First-principles data

| Compound | Space group | System | Functional | Remark | Result |
|---|---|---|---|---|---|
| MgZnO2 | Pmc21 | interstitial K, an ordered alloy | DFT-r2SCAN | - | distance from the K atom to its nearest neighbour, O (charge +1) 2.28 Å |
| adsorbate-free Rh(111) | - | band of the rock of CH3 bonded to N (the 3rd highest in wavenumber of 3 such; one mode per cell) at the reacting site before the step NMe2* + H* → HNMe2 (earlier: HNMe2 dissociates at a bond to H), 1.0 nm² supercell | DFT-PBEsol | such values missed their lab check in r2SCAN+rVV10 | harmonic wavenumber 1015 cm-1 |
| gaseous SnCl(NMe2) | - | name: chloro(dimethylamido)tin | binary-encounter-Bethe (BEB) theory on G0W0 levels//ωB97X-D3(BJ) | not checked against measurements | total electron-impact ionization cross section at 10 eV 0.295 Å²; total electron-impact ionization cross section at 12 eV 1.22 Å²; total electron-impact ionization cross section at 15 eV 3.35 Å²; total electron-impact ionization cross section at 20 eV 7.23 Å²; total electron-impact ionization cross section at 30 eV 12.4 Å²; total electron-impact ionization cross section at 50 eV 16.0 Å² |
| a-In-Zn-O (cation ratio In:Zn = 2:1) | - | In atom (neighbours O at 2.01, 2.07, 2.11 and 2.44 Å; H at 1.82 Å; nearest metal Zn at 2.97 Å; 1.82 Å from the defect) at an O vacancy holding one H (charge 0; as H on metal; the missing O was bonded to 3 In; nearest metals In at 2.1 Å, In at 2.2 Å, In at 2.8 Å, In at 2.9 Å and In at 3.5 Å) | LAK on r2SCAN geometries | a learned potential made the glass; the structure isn't a minimum in HSE06; this form is never the stable one in HSE06 | net s spin on the atom (in its PAW sphere) 0.002 electrons; net p spin on the atom (in its PAW sphere) 0.003 electrons; net d spin on the atom (in its PAW sphere) 0.001 electrons |
| NbOI2-type NbOF2 monolayer | - | homogeneous ferroelectric switching, lattice constants fixed, s the path length over all atoms | r2SCAN+rVV10 | not checked against measurements | polar displacement of the metals along the metal-oxygen chain axis at s = 0.12 Å 0.08 Å; polar displacement of the metals along the metal-oxygen chain axis at s = 0.26 Å 0.01 Å; polar displacement of the metals along the metal-oxygen chain axis at s = 0.35 Å 0.00 Å; polar displacement of the metals along the metal-oxygen chain axis at s = 0.49 Å 0.00 Å; polar displacement of the metals along the metal-oxygen chain axis at s = 0.61 Å -0.05 Å; polar displacement of the metals along the metal-oxygen chain axis at s = 0.69 Å -0.08 Å |
| an O vacancy in amorphous SnO2 | - | 20 sampled sites that can trap electrons, Fermi level at the conduction band minimum | HSE06 (relaxed in HSE06) | a learned potential made the glass; not checked against measurements | share of sites whose stable charge is +2 90 %; share of sites whose stable charge is 0 10 % |
| amorphous Ga2O3 | - | O atom (neighbours Ga at 1.87 Å (which has 4 O), Ga at 1.93 Å (4 O), Ga at 1.94 Å (5 O)), no defects, quench #6, broadening = 1 eV, energy calibrated to expt. ZnO peak | r2SCAN with a full core hole | such values missed their lab check; a learned potential made the glass | onset of the O K-edge absorption (where the cross-section reaches 0.25 Mb) 533.03 eV; centroid of the O K-edge absorption (over 528 to 548 eV) 538.75 eV; peak energy of the O K-edge absorption (1st of 2 peaks) 534.7 eV; peak energy of the O K-edge absorption (2nd of 2 peaks) 538.1 eV |
| bixbyite In2O3 | Ia-3 | Mo on In's site next to N on O's site, charge +1, spin 1/2, on the In site with 6 O at a mean 2.19 Å, about C1 symmetry | PBEsol on HSE06 geometries | not a gapped ground state in this method | net spin on all the In atoms 0.13 electrons; net spin on all the Mo atoms 0.61 electrons; net spin on all the N atoms -0.03 electrons; net spin on all the O atoms 0.29 electrons |
| ligand redistribution MoOF4(g) + BCl3(g) → MoOClF3(g) + BCl2F(g) | - | - | ωB97X-D3(BJ) | - | transition-state entropy at 298 K and 1 bar (relative to the separated reactants, singlet path, step 2 of 2) -160.8 J/(mol K); zero-point contribution to the transition-state enthalpy (relative to the separated reactants, singlet path, step 2 of 2) 2.3 kJ/mol |
| alpha-cristobalite SiO2 (101) surface carrying 4.9 × 10¹⁴ single silanols/cm² | - | band of the O-H stretch of hydrogen-bonded OH bonded to Si (one mode per cell) at the reacting site after the step O-SiMe3* + InMe3 → O-InMe2* + SiMe4 (earlier: SiMe3(NMe2) binds at O-H and loses NMe2 as HNMe2), 1.6 nm² supercell | DFT-PBEsol | such values missed their lab check in r2SCAN+rVV10; another conformer than in r2SCAN+rVV10; the product may have lower forms | harmonic wavenumber 3141 cm-1 |
| an O vacancy with added Cl near the interface of amorphous Al2O3 on amorphous SiO2 | - | 1.2 Å into the amorphous Al2O3 from interface 1 | DFT-HSE06 | one site in one model; a metastable level; includes a wider rearrangement of the stack; this method missed its lab check | transition level above valence band of amorphous Al2O3 (0/-1) 4.38 eV |
| Ta | Im-3m | vacancy-trapped nitrogen | PBEsol on rescaled r2SCAN geometries | not checked against measurements | log10 of the vacancies per host atom needed to trap half of the N (100 °C) -6.0; log10 of the vacancies per host atom needed to trap half of the N (400 °C) -3.7; log10 of the vacancies per host atom needed to trap half of the N (800 °C) -2.7 |
| amorphous In-Ga-Zn oxide (In:Ga:Zn = 1:4:1) | - | Ga atom (bonded to 4 O at 1.84 to 1.89 Å) (the higher in coupling of 2 such), defect-free, quenched sample 3 | DFT-r2SCAN | such values missed their lab check; a learned potential made the glass | quadrupole coupling C_Q of ⁷¹Ga 13.3 MHz; field-gradient asymmetry η 0.63 |
| Hf0.5Zr0.5O2/SiO2 (IL)/Si(001) | - | Hf atom (bonded to 5 O at 1.93 to 2.17 Å; 2.2 Å from the defect's centre; 0.8 Å into the amorphous SiO2 from the SiO2/Hf0.5Zr0.5O2 interface nearest the channel's lower face) at an O vacancy (charge 0; 0.8 Å into the amorphous SiO2 from the SiO2/Hf0.5Zr0.5O2 interface nearest the channel's lower face) in a stack | PBEsol ΔSCF on HSE06 geometries | atoms' shifts narrowly missed their lab check; one small model of the interface; atoms move off their sites; a final state kept from drawing electrons into an empty level; the frozen core made Hf's shifts 21% too large in test molecules; includes this model's interface dipole | core-level Hf 4f binding-energy shift (relative to the mean line inside the amorphous Hf0.5Zr0.5O2 without the defect) 0.22 eV; initial-state part of the Hf 4f shift (relative to the mean line inside the amorphous Hf0.5Zr0.5O2 without the defect) -0.07 eV; final-state (screening) part of the Hf 4f shift (relative to the mean line inside the amorphous Hf0.5Zr0.5O2 without the defect) 0.29 eV |
| Ru | P63/mmc | complex of an interstitial N atom and a substitutional P_Ru defect, pair at 1.67 Å in a cell of 96 lattice sites, no bridging host atoms, 3 Ru in the first shell of N | PBEsol on rescaled r2SCAN geometries | not checked against measurements; the interaction reaches far, so further shells and periodic images may matter | binding energy (positive if they attract) 1.026 eV |
| δ-ZnCl2 (100) slab | - | reaction Zn(tfac)* + Cl* + Htfac(g) → Zn(tfac)2* + HCl(g) (tfac = trifluoroacetylacetonate) at a top Zn atom (originally bonded to 4 Cl), surface unit cell of 1.82 nm² | RPBE//r2SCAN+rVV10 | not checked against measurements; a state may be metastable | reaction energy of the ligand's uptake 1.50 eV |